First-principles data

Formula & Symmetry & Method & Result & experiment \\
\hline
W$_{4}$TaZrV$_{2}$Si$_{4}$ & #38 & r²SCAN & bulk modulus 236 GPa & - \\
C$_{4}$Cl$_{4}$S$_{3}$ & #2 & B3PW91 & calculated band gap 3.57 eV & - \\
Co$_{12}$LaB$_{6}$ & #166 & GGA-PBEsol & net magnetic moment 0.33 μB per atom & saturation moment per atom = 0.285 μB (5 K, at 5 T) \\
WOBr$_{4}$ & #79 & HSE06 & calculated smallest direct gap 1.797 eV & - \\